DFT results

* monoclinic Rb<sub>2</sub>TlYCl<sub>6</sub> (space group P2<sub>1</sub>/c): r2SCAN shifted to the HSE06 gap+SOC refractive index at 589 nm (at 28° from a) 1.75, refractive index at 589 nm (at 61° from c) 1.76, refractive index at 589 nm (along b) 1.77
* tetragonal Ca<sub>2</sub>Cu<sub>3</sub>AgP<sub>4</sub> (space group P-4m2): DFT-r2SCAN interband ε2 (0.5 eV) 53, interband ε2 (0.75 eV) 19, interband ε2 (1 eV) 13, interband ε2 (1.25 eV) 12, interband ε2 (1.5 eV) 6.4, interband ε2 (2 eV) 4.5
* tetragonal CrPt<sub>8</sub> (space group I4/mmm): DFT-r2SCAN magnetic moment 0.25 μB per atom
* monoclinic K<sub>2</sub>CuPt<sub>2</sub>O<sub>6</sub> (space group C2/m): r2SCAN+U energy above hull 0.0 meV/atom, density 6.83 g/cm³, formation energy with spin-orbit coupling -1.140 eV/atom